HSE12 gives monoclinic SrYAuSe<sub>3</sub> (010) (P2<sub>1</sub>/m) (10.2 Å slab) an IP of 6.04 eV.
HSE06 hybrid DFT gives the (100) surface of Cs2PtHgBr6 (I4/mmm) (7.8 Å film) an IP of 6.57 eV.
r²SCAN+D3(BJ) gives monoclinic B<sub>5</sub>As<sub>3</sub>Sb<sub>2</sub> (100) (C2) (15.7 Å slab) an IP of 5.46 eV.
MS-PBEl gives orthorhombic CaMgGe (100) (Pnma) (14.8 Å slab) an IP of 2.00 eV.
DFT-LDA predicts that hexagonal LaSF (11-20) (P-6m2) (16.4 Å slab) has an IP of 5.32 eV.
r²SCAN+rVV10+SOC predicts that hexagonal TlBr (10-10) (P6<sub>3</sub>/mmc) (11.6 Å slab) has an IP of 5.07 eV.
r²SCAN+D3(BJ) predicts that a sheet of P2S3 (Pmn21) (3 layers) has an IP of 6.25 eV.
r²SCAN+SOC predicts that the (001) surface of Sc2GeTe4 (P-1) (19.2 Å film) has an IP of 5.02 eV.
vdW-DF2 predicts that hexagonal BaO (10-10) (P6<sub>3</sub>/mmc) (3.9 Å slab) has an IP of 3.42 eV. In experiments on BaO (Fm-3m), the ionisation energy is 5 eV (photoemission threshold).
DFT (PBEsol) predicts that a thin film exposing the (001) face of Pb<sub>2</sub>O<sub>3</sub> (t ≈ 9 Å, outermost Pb atoms replaced with Sn) has an IP of 5.38 eV.
HLE16 predicts that tetragonal Ca<sub>4</sub>GeS<sub>5</sub> (100) (I4) (4.4 Å slab) has an IP of 5.57 eV.
DFT (PBEsol) predicts that rhombohedral GaAlBi<sub>2</sub> (11-20) (R3m) (9.0 Å slab) has an IP of 4.21 eV.